First-principles data

At the r2SCAN-L level, BaMgN12 (F222) (remark: doubtful: the cell and its end members may not have kept one structure) shows a ΔE_mix vs. Fddd BaN6 and Fddd MgN6 of 37.59 meV atom⁻¹.